Calculated properties

* β-trisilicon tetranitride, complex formed by substitutional P on the Si site and substitutional P on the Si site, charge -1, spin 1/2, about C1 symmetry, nucleus: N with 2 Si at 1.64 Å, 2.45 Å from the atom with the most spin: r2SCAN on HSE06 geometries (remark: this charge is never the stable one; in a test radical the isotropic part was over 25% off the all-electron value) isotropic ¹⁴N hfcc 38.2 MHz, b(¹⁴N) in A∥ = a + 2b 4.71 MHz
* gallium mononitride (GaN), complex formed by interstitial H and substitutional Fe on the Ga site, charge +1, spin 5/2, about C3v symmetry, nucleus: N with 4 Ga at 2.01 to 2.08 Å and 1 Fe at 2.21 Å, 2.21 Å from the atom with the most spin: DD-PBE0 on HSE06 geometries isotropic ¹⁴N hfcc 6.05 MHz, b(¹⁴N) in A∥ = a + 2b 0.97 MHz, ¹⁴N NQCC 0.74 MHz, Voronoi atomic spin population ρ 0.141 electrons